Computed values

compound  system  functional  remark  result
Sn interstitial defect in hydrogenated a-C with 36 at.% H  averaged over the lowest-energy site in each cell  DFT-r2SCAN  not checked against measurements; the glass is a bond-switching model; charge or spin leaves the guest in some cells; inside a band  (2+/1+) thermodynamic transition level above the valence band edge -1.19 eV; (1+/0) thermodynamic transition level above the valence band edge -0.06 eV
amorphous InGaZnO4 (cooled at 3 K/ps)  O atom (neighbours Ga at 1.82 Å (which has 4 O), Zn at 2.03 Å (4 O), In at 2.10 Å (6 O)), defect-free, quenched sample 5, 1 eV broadening, energy scale calibrated to ZnO's measured peak  LAK with a full core hole on r2SCAN geometries  not checked against measurements; a learned potential made the glass  O K-edge XAS peak cross-section (1st of 2 peaks) 1.06 Mb; peak absorption cross section at the oxygen K edge (2nd peak out of 2) 0.81 Mb